First-principles data

r2SCAN gives YRhGe2 (Immm) a resistivity at 300 K (a) of 17 μΩ cm, a resistivity at 300 K (b) of 100 μΩ cm and a resistivity at 300 K (c) of 74 μΩ cm.
r2SCAN+rVV10 gives Cu2CdIn2Se5 (Cm) (remark: may be too low, without LO-TO splitting) a highest phonon frequency of 231 cm-1.
r2SCAN + spin-orbit coupling predicts that p-type conduction in WMo3Se4S4 (P3m1) (remark: The undoped crystal's own electrons and holes change the coefficient by 10 μV/K or more up to 10¹⁸ per cm³ at 600 K and up to 10¹⁹ at 900 K, and the second set's often at heavier doping and lower temperature too. Those values hang on the gap, and on giving electrons and holes the same relaxation time. r2SCAN usually makes a gap too narrow. HSE06 gives these bands a gap of 0.90 eV) has a Seebeck coefficient at 300 K (doping 1e+18 per cm³) of 462 μV/K, a Seebeck coefficient at 300 K (doping 1e+19 per cm³) of 266 μV/K, a Seebeck coefficient at 300 K (doping 1e+20 per cm³) of 111 μV/K and a Seebeck coefficient at 300 K (doping 1e+21 per cm³) of 41 μV/K.
r2SCAN+rVV10 predicts that defect chalcopyrite HgGa2Te4 (temp. 300 K) has a lattice thermal conductivity within one 100 nm grain (a) of 1.1 W/(m K), a lattice thermal conductivity within one 100 nm grain (b) of 1.1 W/(m K) and a lattice thermal conductivity within one 100 nm grain (c) of 1.0 W/(m K).
r2SCAN predicts that BaP10 (Cmc2_1) (temp. 600 K) has a cubic forces at classical thermal displacements percent of harmonic of 22, a four phonon percent of heat carrying phonons scattering of 19 and a tunnelling percent of conductivity of 16.
HSE06 + spin-orbit coupling gives AgGeSiP3 (Cm) a undoped Seebeck coefficient (best conducting, 300 K) of -120 μV/K, a undoped Seebeck coefficient (best conducting, 600 K) of -95 μV/K, a undoped Seebeck coefficient (best conducting, 900 K) of -87 μV/K, a undoped Seebeck coefficient (second, 300 K) of -432 μV/K, a undoped Seebeck coefficient (second, 600 K) of -237 μV/K and a undoped Seebeck coefficient (second, 900 K) of -170 μV/K.
r2SCAN gives Sr2MgOsO6 (I4/m) a highest mode slope of 6.2 cm-1/GPa, a highest mode Gruneisen parameter of 1.11, a least Gruneisen parameter of modes from 50 cm-1 of 0.66 and a bulk modulus of 145 GPa.
r2SCAN + spin-orbit coupling gives K3BaCu7S6 (C2/m) (remark: The undoped crystal's own electrons and holes change the coefficient by 10 μV/K or more up to 10¹⁸ per cm³ at 300 K, up to 10¹⁹ at 600 K and up to 10²⁰ at 900 K, and the second set's often at heavier doping and lower temperature too. Those values, of which some even have their sign reversed, hang on the gap, and on giving electrons and holes the same relaxation time. r2SCAN usually makes a gap too narrow. HSE06 gives these bands a gap of 1.12 eV) a undoped conductivity over relaxation time (300 K) of 0.0071 ×10¹⁸ per Ω m s, a undoped conductivity over relaxation time (600 K) of 0.38 ×10¹⁸ per Ω m s and a undoped conductivity over relaxation time (900 K) of 1.7 ×10¹⁸ per Ω m s.
HSE06 + spin-orbit coupling gives Ag2ZnSnTeS3 (Cm) a undoped conductivity over relaxation time (best conducting, 600 K) of 0.0015 ×10¹⁸ per Ω m s, a undoped conductivity over relaxation time (best conducting, 900 K) of 0.047 ×10¹⁸ per Ω m s, a undoped conductivity over relaxation time (second, 600 K) of 0.0011 ×10¹⁸ per Ω m s, a undoped conductivity over relaxation time (second, 900 K) of 0.035 ×10¹⁸ per Ω m s, a undoped conductivity over relaxation time (third, 600 K) of 0.00096 ×10¹⁸ per Ω m s and a undoped conductivity over relaxation time (third, 900 K) of 0.029 ×10¹⁸ per Ω m s.
r2SCAN gives InAlN2 (I-42d) a rms displacement at 298 K (In, c) of 0.068 Å, a rms displacement at 298 K (In, perpendicular to c) of 0.064 Å, a rms displacement at 298 K (Al, c) of 0.061 Å, a rms displacement at 298 K (Al, perpendicular to c) of 0.060 Å, a rms displacement at 298 K (N, c) of 0.068 Å and a rms displacement at 298 K (N, perpendicular to c) of 0.066 Å.
r2SCAN and r2SCAN+rVV10 gives SnOF2 (Pca2_1) a refractive indices for light polarised (along a) of 1.764, a refractive indices for light polarised (along b) of 1.630 and a refractive indices for light polarised (along c) of 1.759.
r2SCAN gives LiHoP4O12 (C2/c) a highest phonon frequency of 1348 cm-1, a highest longitudinal phonon frequency at gamma of 1339 cm-1, a mean phonon frequency of 531 cm-1, a Debye temperature of the mean phonon frequency of 1018 K, a widest phonon gap of 107 cm-1 and a zero point energy of 98.7 meV/atom.
HSE06 + spin-orbit coupling gives cubic CsSnCl3 a undoped conductivity over relaxation time (600 K) of 0.00062 ×10¹⁸ per Ω m s and a undoped conductivity over relaxation time (900 K) of 0.016 ×10¹⁸ per Ω m s.
HSE06 + spin-orbit coupling gives ScInS2 (R-3m) a undoped Seebeck coefficient with scattering by density of states (600 K) of 657 μV/K and a undoped Seebeck coefficient with scattering by density of states (900 K) of 450 μV/K.
r2SCAN+U gives Bi2Fe4O9 (Pbam) (at 600 K) a lattice thermal conductivity of 2.0 W/(m K), an isotopically pure lattice thermal conductivity of 2.0 W/(m K), a lattice thermal conductivity in 100 nm grains of 1.6 W/(m K), a lattice thermal diffusivity of 0.69 mm²/s, an isochoric heat capacity of 2.83 MJ/(m³ K) and a heat capacity weighted anharmonic linewidth percent of frequency of 6.8.
r2SCAN gives LaGeSbO6 (P312) (temp. 300 K) a lattice thermal conductivity within one 100 nm grain (a) of 7.0 W/(m K), a lattice thermal conductivity within one 100 nm grain (b) of 7.0 W/(m K) and a lattice thermal conductivity within one 100 nm grain (c) of 5.0 W/(m K).